Computed values

* CoNiCu6 (#160): DFT-PBEsol mean density of states in a window of roughly ±0.2 eV centred on EF 0.612 states/eV per atom, spin polarization P close to the Fermi level -47.05 %, highest spin magnetic moment among all atomic sites 1.627 μ_B
* Ta3VW2 (P4/mmm), (110) surface, 4.5 Å film: DFT-PBEsol mean density of states in a window of roughly ±0.2 eV centred on EF 1.309 states/eV per atom